| Formula | Space group | Functional | Result |
|---|---|---|---|
| ZrVO4 | Cmmm | r2SCAN+U | volume 11.3 Å³ per atom |
| ScZr2Ga | P4/mmm | r2SCAN | width of hyperbolic range 0.00 eV; mean interband ε2 from 800 to 2500 nm 45 |
| Ta2Rh9Zn | P4/mmm | r2SCAN | quadrupole coupling size (Zn) 3.65 MHz; highest NQR line (Zn) 1.09 MHz |
| NaHg2GaF8 | P2/m | r2SCAN shifted to the HSE06 gap | refractive index at long wavelengths 1.56; electronic permittivity 2.43; refractive index at 589 nm 1.58; birefringence at long wavelengths 0.037; birefringence at 589 nm 0.040; Abbe number 43 |
| Hf2Ni | I4/mcm | r2SCAN | resistivity times mean free path along worst axis 33.2 ×10⁻¹⁶ Ω m² |
| CoNi8Cu2 | C2/m | r2SCAN | volume 10.7 Å³ per atom |
| AuGeAs2 | I-42d | r2SCAN | band centre from the Fermi level (filled shells, As 4s) -11.19 eV; electrons per atom (filled shells, As 4p) 3.5; band centre from the Fermi level (filled shells, As 4p) -3.52 eV |
| C12H12Cl2N2O4S | P-1 | r2SCAN+rVV10 | energy of formation -0.35 eV per atom |
| TlFeVSe3 | P2_1/m | r2SCAN shifted to the HSE06 gap | refractive index at long wavelengths 3.48; electronic permittivity 12.1; refractive index at 589 nm 3.50; birefringence at long wavelengths 0.427; birefringence at 589 nm 0.238; onset of direct absorption at 1 per μm 0.87 eV |
| Au4SnSb3 | Pm-3m | r2SCAN | mean Bader basin volume (Au) 24.3 Å³; mean Bader basin volume (Sn) 20.5 Å³; mean Bader basin volume (Sb) 22.5 Å³ |
| CuV2Se2S2 | F-43m | r2SCAN | shear modulus 37.8 GPa; Young's modulus 99.6 GPa; Poisson ratio 0.32; density 5.01 g/cm³; hydrostatic bulk modulus 90.6 GPa; universal anisotropy index 0.15 |
| V2O3F3 | P1 | r2SCAN+U | shear modulus 46.9 GPa; Young's modulus 95.2 GPa; Poisson ratio 0.02; density 3.46 g/cm³; hydrostatic bulk modulus 25.9 GPa; universal anisotropy index 2.0 |